First-principles data

Q: What does r²SCAN+rVV10 give for Nb₂NiS₅ (space group Cmcm)?
A: The field gradient Vzz (Ni) is 3.23 ×10²¹ V/m², the field gradient's asymmetry (Ni) is 0.69, the quadrupole coupling size (Ni) is 12.7 MHz, the highest NQR line (Ni) is 6.81 MHz, the field gradient Vzz (Nb) is 2.73 ×10²¹ V/m² and the field gradient's asymmetry (Nb) is 0.94.

Q: What does r²SCAN+U give for Li₄Ni₃SnO₈ (space group C2/m)?
A: The field gradient Vzz (Sn) is -5.25 ×10²¹ V/m² and the field gradient's asymmetry (Sn) is 0.22.